P$_\text{S}$ in rock-salt PbS was studied in DD-RSH-CAM + a hydrogenic model with r²SCAN's band mass (remark: spin-orbit coupling matters here, and is left out; this method missed its lab check), where its charge-state transition level (0/-1) referenced to the VBM equals 0.00 eV and its charge-state transition level (0/-1) under the CBM equals 0.59 eV.
Within r²SCAN+rVV10, monoclinic P21/c Hf$_{0.75}$Zr$_{0.25}$O$_{2}$ with 6.25% cation-site Ca doping and 3.12% of O sites vacant for charge compensation (fully relaxed Hf$_{23}$Zr$_{7}$Ca$_{2}$O$_{62}$ supercell, one special quasi-random structure) is found to have a mean Born effective charge on Ca atoms of 2.54 e, a mean Born effective charge on Hf atoms of 5.10 e, a mean Born effective charge on Zr atoms of 5.16 e and a mean Born effective charge on O atoms of -2.56 e.
Within r²SCAN+rVV10, an MFM capacitor at 0 V (ferroelectric: Pca21 Hf$_{0.5}$Zr$_{0.5}$O$_{2}$ (111), both electrodes: Pt (111)) (6 cation planes thick, ordered alloy, fcc Pt strained to fit the film, abrupt single-domain model, polarization counted from cubic fluorite, with Si in place of all the outermost cations at its top interface, polarized away from the top interface, planes counted from the interface that the polarization points away from) (remark: not checked against measurements; an electrode reconstructed; the film became distorted at an interface) is found to have an avg. cation Bader charge, cation plane no. 1 of 3.17 e, an avg. cation Bader charge, cation plane no. 2 of 2.68 e, an avg. cation Bader charge, cation plane no. 3 of 2.68 e, an avg. cation Bader charge, cation plane no. 4 of 2.67 e, an avg. cation Bader charge, cation plane no. 5 of 2.67 e and an avg. cation Bader charge, cation plane no. 6 of 2.59 e.
the reaction TiCp2* → Ti(Cp)* + (Cp)* on Si-terminated C49-TiSi2(021) (axes a < c < b) was studied in r²SCAN+rVV10//rev-vdW-DF2 (remark: the same calculation in rev-vdW-DF2 missed its lab check; the surface itself rearranges), where its intrinsic activation energy of the surface step, from the adsorbed reactant equals 0.77 eV.